Calculated properties

| Crystal | Space group | System | Theory | Remark | Result |
|---|---|---|---|---|---|
| AuSnBi | R3 | - | MACE-MPA-0 (machine-learned potential) | - | cell volume per atom 27.7 Å^3/atom |
| alpha-manganese molybdate | C2/m | Al dopant on a Mn site (site 2 of 2), 12.5% Al-doped | r²SCAN+rVV10 | not the ground state; doubtful: the cell isn't fully relaxed | net magnetic moment of the simulation cell (spin only) 34 μB; largest on-site spin moment 4.233 μB |